Calculated properties

r²SCAN on r²SCAN+rVV10 geometries run on hydroxylated wurtzite ZnO(0001) surface with 5.6 OH per nm² in bridge sites, surface O atom (bonded to H and Zn, and to Mo of the adsorbate; 0.7 Å above the adsorbate-free surface's top heavy atom) beside the adsorbed product of the step O-H* + MoO2Cl2 → O-MoO2Cl* + HCl, surface concentration Γ = 0.92 nm⁻² (remark: the slab has an unscreened polarization field; the product may have lower forms) finished: Bader effective charge of oxygen in the ground state = -1.22 e, QTAIM charge of O in the presence of the core hole, including the hole's charge = -0.85 e